r²SCAN + spin-orbit coupling gives AcH2Br in P-3m1 a valence-band spin splitting of 0.00 meV, a linear-in-k valence-band spin-splitting parameter of 0.00 eV Å, a conduction-band spin splitting Δc of 0.00 meV and a conduction band spin splitting parameter αc of 0.00 eV Å.